Simulation summary

| crystal | functional | remark | common logarithm of the desorption rate coefficient k_des in s⁻¹ at 200 °C | common logarithm of the desorption rate coefficient k_des in s⁻¹ at 300 °C | common logarithm of the desorption rate coefficient k_des in s⁻¹ at 400 °C |
|---|---|---|---|---|---|
| surface-bound CH₃NCCH₂ on IrSi (011) in the b < a < c axis setting, Si-terminated | detailed balance with unit sticking on RPBE//rev-vdW-DF2 | the same calculation in rev-vdW-DF2 missed its lab check on binding energies | 2.7 | 5.5 | 7.5 |
| Br adatom on Si-terminated tetragonal WSi₂(112) | detailed balance with unit sticking on optB88-vdW//rev-vdW-DF2 | the same calculation in rev-vdW-DF2 missed its lab check on binding energies | -20.7 | -14.6 | -10.4 |